Crystal; Symmetry; System; Method; Remark; Result
NbTa3; Immm; at 8 GPa; r²SCAN+SOC; -; "near-Fermi-level density of states (DOS, window half-width ≈ 0.2 eV) 1.231 states/eV per atom; average electron speed at the Fermi level 4.619 10⁵ m/s"
trigonal Ge2O6Ti; #162; -; PBEsol; -; E_form -2.15 eV/atom
cubic Ba2HfO6Zr; #225; at 10 GPa; r2SCAN; -; calculated direct band gap 4.041 eV
chalcopyrite As2GeZn; #122; +3.6% biaxial strain in the (001) plane, other dimensions held; PBEsol; -; "elastic strain energy 25.30 meV atom⁻¹; average in-plane stress (tensile positive) 4.653 GPa"
Rb3Al2GaBi3H3; R3; -; r2SCAN; without LO-TO splitting; maximum zone-center phonon frequency (no LO-TO splitting) 1614 cm-1
tetragonal Ba2O6RuSn; #123; -; HSE06; doubtful; minimum optical phonon frequency ω_min at the Γ point (imaginary modes negative) 95.03 cm-1
wurtzite CdSe; P63mc; -; PBEsol; without LO-TO splitting; maximum zone-center phonon frequency (no LO-TO splitting) 184 cm-1
Cd5HgZn2S8; P3m1; -; PET-OMAD-S (machine-learned potential); -; E_form -0.60 eV/atom
monoclinic ordered Sn0.5Si0.5P; #8; -; r²SCAN+rVV10; -; E_form -0.05 eV/atom
Ti4Cr4CN3; I4mm; -; PBEsol; -; "polycrystalline longitudinal sound velocity 8.957 km/s; shear sound speed (polycrystalline) 5.196 km/s; Debye temperature Θ_D from the average sound velocity 790.4 K"
trigonal Cd2S2SeSn; #156; -; LDA; -; E_form -0.54 eV/atom
Cd4SSe2Te; P4/mmm; -; SevenNet-l3i5 (machine-learned potential); -; bulk modulus 59 GPa